DFT results

## MnPtGe [Pnma]
r²SCAN results
theoretical band gap: 0.00 eV